Calculated properties

- amorphous 94SiO2-6SrO (mol%): r2SCAN with HSE06's shift (remark: a learned potential made the glass) calculated Tauc gap 7.26 eV, refractive index at 633 nm 1.484
- amorphous Si0.95B0.05O0.067N1.272: r2SCAN with HSE06's shift (remark: a learned potential made the glass) calculated Tauc gap 4.51 eV, refractive index at 633 nm 2.013
- amorphous Si0.52Y0.38Ca0.1O1.244N0.311: r2SCAN with HSE06's shift (remark: a learned potential made the glass) calculated Tauc gap 4.90 eV, refractive index at 633 nm 1.821
- amorphous 60La2O3-32ZrO2-8HfO2 (mol%): r2SCAN with HSE06's shift (remark: a learned potential made the glass) calculated Tauc gap 5.08 eV, refractive index at 633 nm 2.092
- amorphous Si0.87Zr0.13O0.669N0.887: r2SCAN with HSE06's shift (remark: a learned potential made the glass) calculated Tauc gap 3.62 eV, refractive index at 633 nm 1.949
- amorphous Si0.59Mg0.41O1.385N0.137: r2SCAN with HSE06's shift (remark: a learned potential made the glass) calculated Tauc gap 5.82 eV, refractive index at 633 nm 1.616
- amorphous Si26Se50S24: r2SCAN with HSE06's shift (remark: a learned potential made the glass; this method failed a lab check: Tauc gap, between like materials) calculated Tauc gap 2.18 eV
- amorphous Hf0.87Lu0.13O0.774N0.774: r2SCAN with HSE06's shift (remark: a learned potential made the glass) calculated Tauc gap 3.31 eV, refractive index at 633 nm 2.447
- amorphous Si0.75B0.25O0.544N0.887: r2SCAN with HSE06's shift (remark: a learned potential made the glass) calculated Tauc gap 4.86 eV, refractive index at 633 nm 1.797
- amorphous Si69B21P10 oxide: r2SCAN with HSE06's shift (remark: a learned potential made the glass) calculated Tauc gap 7.95 eV, refractive index at 633 nm 1.468
- amorphous 62.1ZrO2-23TiO2-9.2Nb2O5-5.7La2O3 (mol%): r2SCAN with HSE06's shift (remark: a learned potential made the glass) calculated Tauc gap 4.41 eV, refractive index at 633 nm 2.224
- amorphous Si0.69B0.31O0.634N0.807: r2SCAN with HSE06's shift (remark: a learned potential made the glass) calculated Tauc gap 4.82 eV, refractive index at 633 nm 1.762
- amorphous 19PbO-81TeO2 (mol%): r2SCAN with HSE06's shift (remark: a learned potential made the glass) calculated Tauc gap 3.54 eV, refractive index at 633 nm 2.205
- amorphous Ge14Se48Te38: r2SCAN with HSE06's shift (remark: a learned potential made the glass; this method failed a lab check: Tauc gap, between like materials) calculated Tauc gap 0.999 eV
- amorphous 67SiO2-28.3GeO2-4.7B2O3 (mol%): r2SCAN with HSE06's shift (remark: a learned potential made the glass) calculated Tauc gap 6.08 eV, refractive index at 633 nm 1.498
- amorphous Sb33Ge7S50Se10: r2SCAN with HSE06's shift (remark: a learned potential made the glass; this method failed a lab check: Tauc gap, between like materials) calculated Tauc gap 1.78 eV
- amorphous 50TiO2-50ZrO2 (mol%): r2SCAN with HSE06's shift (remark: a learned potential made the glass) calculated Tauc gap 4.26 eV, refractive index at 633 nm 2.304
- amorphous 44.6ZnO-31.1GeO2-20.7WO3-3.6In2O3 (mol%): r2SCAN with HSE06's shift (remark: a learned potential made the glass) calculated Tauc gap 4.10 eV, refractive index at 633 nm 1.918
- amorphous 47.6ZnO-31.7SiO2-14.8WO3-5.8In2O3 (mol%): r2SCAN with HSE06's shift (remark: a learned potential made the glass) calculated Tauc gap 4.38 eV, refractive index at 633 nm 1.807
- amorphous La50Hf36Bi14 oxide: r2SCAN with HSE06's shift (remark: a learned potential made the glass) calculated Tauc gap 4.11 eV, refractive index at 633 nm 2.119
- amorphous Sb45Si20Ge5Te30: r2SCAN with HSE06's shift (remark: a learned potential made the glass; this method failed a lab check: Tauc gap, between like materials) calculated Tauc gap 0.534 eV
- amorphous Ti92Bi8 oxide: r2SCAN with HSE06's shift (remark: a learned potential made the glass) calculated Tauc gap 3.94 eV, refractive index at 633 nm 2.473
- amorphous As50Sb12Sn8Te30: r2SCAN with HSE06's shift (remark: a learned potential made the glass; this method failed a lab check: Tauc gap, between like materials) calculated Tauc gap 0.489 eV
- amorphous Sb60S21Te19: r2SCAN with HSE06's shift (remark: a learned potential made the glass; this method failed a lab check: Tauc gap, between like materials) calculated Tauc gap 0.452 eV